Simulation summary

Crystal; Space group; Theory; Bulk modulus [GPa]
Li2GeSiS4; Fmm2; DFT-PBEsol; 38
AgLaOSe; P4/nmm; MACE-MPA-0 (machine-learned potential); 68
BiTeSe; C2/m; DFT-PBEsol; 32
WTi5C3N3; P4mm; PET-MAD-S 1.6 (machine-learned potential); 273
MgHg4S3Te2; I-4m2; DFT-PBEsol; 50
RhAgTe2; R-3m; MACE-MPA-0 (machine-learned potential); 62
TcBa2H7; Cm; PET-OMat-S+D3(BJ) (machine-learned potential); 38
Ba3Sr3Se2Te4; C2; DFT-PBEsol; 36
AlFe4Ge3; Im-3m; MACE-MPA-0 (machine-learned potential); 196
RbNaMg2P2; P4mm; BEEF-vdW; 27
Co5NiPt3; P31m; DFT-PBEsol; 250
In2CO; I-42d; DFT-PBEsol; 113